Simulation summary

Task: estimate the LDA result for rhombohedral BaSrInRh3O8 (R3m) (remark: doubtful: it includes the strain energy of another functional's geometry).
Answer: ΔH_f -1.7 eV atom⁻¹

Task: estimate the rMS-RPBEl result for rhombohedral ScInO (scandium indium oxide) (R-3m) (remark: doubtful: it includes the strain energy of another functional's geometry).
Answer: ΔH_f -2.0 eV atom⁻¹

Q: What does GFN1-xTB (tight binding) give for tetragonal BeTe (beryllium telluride) (P4_2/mnm) (+2% strain along [110], no Poisson relaxation)?
A: The energy relative to the unstrained structure is 3.810 meV atom⁻¹ and the longitudinal stress in uniaxial tension (+) or compression (−) is 2.671 GPa.

Q: What does PET-OMAD-S (machine-learned potential) give for cubic ordered YSb0.25As0.75 (Pm-3m)?
A: The bulk modulus B is 66 GPa.

Q: What does PBEsol give for HfZrRuN3 (P3m1)?
A: The bulk modulus B is 296 GPa.

Task: estimate the BLYP result for orthorhombic In5PAs3Sb (Imm2).
Answer: atomic volume 32 Å³/atom

Task: estimate the r2SCAN result for orthorhombic Cd3Zn2Se2Te3 (Imm2) (under biaxial strain of -2% in the (010) plane).
Answer: atomic volume 29 Å³/atom

Q: What does HSE06 give for cubic BaSiF6 (Fm-3m) (+4.5% (001) biaxial strain, out-of-plane dimension fixed)?
A: The calculated lowest direct band-gap energy E_dir is 8.580 eV.